melt-quenched amorphous InGaZnO$_{4}$ (quench rate 270 K/ps), O atom (bonded to 1 In, 1 Ga and 1 Zn; 2.72 Å from the defect) at interstitial H (charge -1; as a hydroxyl; nearest metals Zn at 2.3 Å, In at 2.5 Å, In at 2.6 Å, In at 2.7 Å and In at 2.9 Å) by DFT-r2SCAN (remark: such values missed their lab check; a learned potential made the glass; metals trap two of the electrons, and in HSE06 such forms are almost never as stable as charge +1) => nuclear quadrupole coupling constant C_Q of ¹⁷O 4.13 MHz, EFG asymmetry parameter η 0.23
amorphous mixed oxide of indium, gallium and zinc in the atomic proportions 5:1:6, O atom (bonded to 2 In and 1 Zn at 1.98 to 2.08 Å), undefected host, quenched structure no. 3 by DFT-r2SCAN (remark: such values missed their lab check; a learned potential made the glass) => nuclear quadrupole coupling constant C_Q of ¹⁷O 5.13 MHz, EFG asymmetry parameter η 0.75
amorphous mixed oxide of indium, gallium and zinc in the atomic proportions 1:1:4, O atom (neighbours Ga at 1.82 Å (which has 4 O), Zn at 1.92 Å (4 O), In at 2.15 Å (4 O); 2.68 Å from the defect) at an O vacancy (charge +2; the missing O was bonded to 2 Ga and 1 Zn; nearest metals Zn at 2.6 Å, Ga at 3.0 Å, Zn at 3.1 Å, Ga at 3.1 Å and In at 3.1 Å) by LAK on r²SCAN geometries (remark: such values missed their lab check; a learned potential made the glass; includes a lasting rearrangement of the glass) => nuclear quadrupole coupling constant C_Q of ¹⁷O 4.18 MHz, EFG asymmetry parameter η 0.28
amorphous In-Ga-O with In:Ga = 1:5, O atom (bonded to 3 Ga at 1.85 to 1.96 Å) (the lower in coupling of 2 such), undefected host, quenched structure no. 1 by LAK on r²SCAN geometries (remark: such values missed their lab check; a learned potential made the glass) => nuclear quadrupole coupling constant C_Q of ¹⁷O 4.44 MHz